Computed values

We ran r2SCAN on HSE06 geometries on Au on Si's site next to interstitial C in diamond cubic Si in Fd-3m (charge 0, spin 3/2, about Cs symmetry, nucleus: Si with 1 C at 1.83 Å, 3 Si at 2.32 to 2.50 Å and 1 Au at 2.48 Å, 1.83 Å from the atom with the most spin) (remark: a state with opposed spins is lower; the ground state is unsure; the isotropic part lacks core polarization) and found that its isotropic ²⁹Si hyperfine coupling a is 10.1 MHz and its axial ²⁹Si hyperfine coupling b (A∥ = a + 2b) is -5.57 MHz. When the O–N complex (O_i–N_C) in 4H-silicon carbide (4H polytype, charge 0, spin 1/2, on the quasi-cubic site of C, about Cs symmetry, nucleus: Si with 4 C at 1.88 to 1.89 Å, 2.71 Å from the atom with the most spin, mean of 2 alike) is calculated with DFT-HSE06 (remark: this charge is never the stable one; the isotropic part lacks core polarization), the isotropic ²⁹Si hyperfine coupling a is -22.2 MHz and the axial ²⁹Si hyperfine coupling b (A∥ = a + 2b) is -0.81 MHz.